Computed values

GdSn22NbO48 in Cmm2 was studied in DFT (r2SCAN) (remark: the magnetic order is undecided), where its highest magnetic moment on any atom equals 6.81 μ_B, its Js equals 0.09 T and its energetic preference for ferromagnetism over the lowest-lying alternative ordering equals 0.0 meV per magnetic atom.

Within DFT (r2SCAN), TiGeSi in Fdd2, orthorhombic is found to have a shear elastic modulus of 107 GPa and a modulus of elasticity of 254 GPa.

Within DFT (r2SCAN), Ca2MgMoO6 in R3, rhombohedral is found to have an atomic volume of 11.6 Å³/atom.

Within hybrid DFT (HSE06), CaScAl3O7 in P-1 is found to have a magnetic moment per atom of 0.00 μB per atom.

NaLiAl2Te4 in I-4, tetragonal (against: water) was studied in G₀W₀@r²SCAN, where its quasi-particle gap from single-shot GW equals 3.87 eV.

Hf3ReOs2N in Fd-3m was studied in DFT (r2SCAN), where its shear elastic modulus equals 116 GPa and its modulus of elasticity equals 304 GPa.

Li3In3SiTe4Se4 in Pc, monoclinic was studied in r²SCAN+rVV10, where its magnetic moment per atom equals 0.00 μB per atom.

Within DFT (r2SCAN), W7ReSi4 in P4/mmm is found to have a shear elastic modulus of 182 GPa and a modulus of elasticity of 450 GPa.

CaRuO4 in Pbcn, orthorhombic was studied in DFT (r2SCAN), where its formation energy equals -1.82 eV/atom.

Within DFT (r2SCAN), SrSnTe2 in P-3m1, trigonal is found to have a magnetic moment per atom of 0.00 μB per atom.

TaMoO5 in C2/c, monoclinic was studied in r²SCAN+U, where its density equals 6.98 g/cm^3 and its decomposition energy (negative if stable) equals 58 meV per atom.

Ni21Cd5In9Sb7 in P3, trigonal was studied in DFT (r2SCAN), where its bulk elastic modulus equals 114 GPa.